Cd1 Ge1 Li2 O4 (I-42m) by r²SCAN → DOS effective mass of electrons mde 0.34 mₑ, minimum directional electron effective mass 0.35 mₑ, electron effective mass in the heaviest direction 0.36 mₑ, splitting between the lowest and next conduction bands at the conduction band minimum 3.91 eV, valence-band DOS effective mass 6.35 mₑ, lowest hole effective mass in any crystal direction 1.79 mₑ
Ba1 Cu1 In1 Se3 (Cmcm) by r²SCAN → DOS effective mass of electrons mde 0.14 mₑ, minimum directional electron effective mass 0.13 mₑ, electron effective mass in the heaviest direction 0.20 mₑ, splitting between the lowest and next conduction bands at the conduction band minimum 1.53 eV, valence-band DOS effective mass 2.78 mₑ, lowest hole effective mass in any crystal direction 0.70 mₑ
Br1 Nb1 Se1 (R3m) by r2SCAN+D4 → DOS effective mass of electrons mde 4.55 mₑ, smallest splitting between the lowest and next conduction bands near the conduction band minimum 0.10 eV, minimum directional electron effective mass 3.71 mₑ, electron effective mass in the heaviest direction 3.88 mₑ, splitting between the lowest and next conduction bands at the conduction band minimum 0.42 eV, valence-band DOS effective mass 7.57 mₑ
AlAsO4 (aluminium arsenate) (Cmmm) by r²SCAN → DOS effective mass of electrons mde 0.35 mₑ, minimum directional electron effective mass 0.28 mₑ, electron effective mass in the heaviest direction 0.55 mₑ, splitting between the lowest and next conduction bands at the conduction band minimum 3.63 eV, valence-band DOS effective mass 1.35 mₑ, lowest hole effective mass in any crystal direction 1.05 mₑ
ZnIn2S4 (R3m) by r2SCAN+rVV10 → DOS effective mass of electrons mde 0.17 mₑ, minimum directional electron effective mass 0.17 mₑ, electron effective mass in the heaviest direction 0.19 mₑ, splitting between the lowest and next conduction bands at the conduction band minimum 0.58 eV, valence-band DOS effective mass 2.34 mₑ, lowest hole effective mass in any crystal direction 0.54 mₑ
3R-Lu2CCl2 by r2SCAN+D4 → DOS effective mass of electrons mde 2.71 mₑ, smallest splitting between the lowest and next conduction bands near the conduction band minimum 3.47 eV, minimum directional electron effective mass 0.35 mₑ, electron effective mass in the heaviest direction 46.06 mₑ, splitting between the lowest and next conduction bands at the conduction band minimum 3.55 eV, valence-band DOS effective mass 5.11 mₑ
Hg2SeBr2 (I-4m2) by r2SCAN+D4 → DOS effective mass of electrons mde 0.15 mₑ, smallest splitting between the lowest and next conduction bands near the conduction band minimum 2.62 eV, minimum directional electron effective mass 0.14 mₑ, electron effective mass in the heaviest direction 0.20 mₑ, splitting between the lowest and next conduction bands at the conduction band minimum 2.76 eV, valence-band DOS effective mass 1.85 mₑ
Ag2ZnTeI2 (P3m1) by r2SCAN+rVV10 → DOS effective mass of electrons mde 0.17 mₑ, minimum directional electron effective mass 0.15 mₑ, electron effective mass in the heaviest direction 0.27 mₑ, splitting between the lowest and next conduction bands at the conduction band minimum 0.43 eV, valence-band DOS effective mass 1.96 mₑ, lowest hole effective mass in any crystal direction 0.78 mₑ
Ba1 Ga1 O1 Sb1 (Pmn2_1) by r²SCAN → DOS effective mass of electrons mde 0.80 mₑ, minimum directional electron effective mass 0.13 mₑ, electron effective mass in the heaviest direction 1.43 mₑ, splitting between the lowest and next conduction bands at the conduction band minimum 0.37 eV, valence-band DOS effective mass 1.33 mₑ, lowest hole effective mass in any crystal direction 0.11 mₑ
C1 Ga1 Mg1 N3 (P3m1) by r²SCAN → DOS effective mass of electrons mde 0.44 mₑ, minimum directional electron effective mass 0.26 mₑ, electron effective mass in the heaviest direction 1.38 mₑ, splitting between the lowest and next conduction bands at the conduction band minimum 2.79 eV, valence-band DOS effective mass 4.20 mₑ, lowest hole effective mass in any crystal direction 2.33 mₑ
Ag2 S4 Si1 Sr1 (I-42m) by r²SCAN → DOS effective mass of electrons mde 0.268 mₑ, minimum directional electron effective mass 0.228 mₑ, electron effective mass in the heaviest direction 0.40 mₑ, splitting between the lowest and next conduction bands at the conduction band minimum 1.64 eV, valence-band DOS effective mass 0.49 mₑ, lowest hole effective mass in any crystal direction 0.387 mₑ
orthorhombic Sr2Ge (Pnma) by r2SCAN+rVV10 → DOS effective mass of electrons mde 0.35 mₑ, minimum directional electron effective mass 0.14 mₑ, electron effective mass in the heaviest direction 0.62 mₑ, splitting between the lowest and next conduction bands at the conduction band minimum 0.37 eV, valence-band DOS effective mass 1.75 mₑ, lowest hole effective mass in any crystal direction 0.42 mₑ
Hf1 I4 Te4 Th1 (C2) by r2SCAN+rVV10 → DOS effective mass of electrons mde 1.25 mₑ, minimum directional electron effective mass 0.18 mₑ, electron effective mass in the heaviest direction 2.52 mₑ, splitting between the lowest and next conduction bands at the conduction band minimum 0.61 eV, valence-band DOS effective mass 4.13 mₑ, lowest hole effective mass in any crystal direction 0.70 mₑ
Ge1 O3 Sn1 (R-3) by r²SCAN → DOS effective mass of electrons mde 3.62 mₑ, minimum directional electron effective mass 0.77 mₑ, electron effective mass in the heaviest direction 2.73 mₑ, splitting between the lowest and next conduction bands at the conduction band minimum 1.09 eV, valence-band DOS effective mass 0.65 mₑ, lowest hole effective mass in any crystal direction 0.35 mₑ
Cd3In2Te6 (R3) by r²SCAN → DOS effective mass of electrons mde 0.156 mₑ, minimum directional electron effective mass 0.168 mₑ, electron effective mass in the heaviest direction 0.17 mₑ, splitting between the lowest and next conduction bands at the conduction band minimum 0.89 eV, valence-band DOS effective mass 2.593 mₑ, lowest hole effective mass in any crystal direction 0.722 mₑ
LiAs (lithium monoarsenide) (P2_12_12_1) by r²SCAN → DOS effective mass of electrons mde 0.89 mₑ, minimum directional electron effective mass 0.54 mₑ, electron effective mass in the heaviest direction 0.87 mₑ, splitting between the lowest and next conduction bands at the conduction band minimum 0.31 eV, valence-band DOS effective mass 1.20 mₑ, lowest hole effective mass in any crystal direction 0.50 mₑ